Computed values

With rev-vdW-DF2, we obtain for the Br-transfer step from adsorbed BHBr to the Mo(110) surface, BHBr* → BH* + Br* (remark: not checked against measurements) a reaction energy relative to isolated adsorbed species, without coadsorbate interactions of -0.93 eV.